reaction MoO2I2(g) + 1/2 chd(g) → Mo(s) + 1/3 C6H6(g) + CO2(g) + 2 HI(g), chd: 1,3-cyclohexadiene | r²SCAN+rVV10//rev-vdW-DF2 (remark: this method missed its lab check, putting depositions too far uphill) | E_elec(products) − E_elec(reactants): 1.46 eV | ΔG at 200 °C with each gas at 1 bar: 0.16 eV | ΔG at 300 °C with each gas at 1 bar: -0.06 eV | ΔG at 400 °C with each gas at 1 bar: -0.29 eV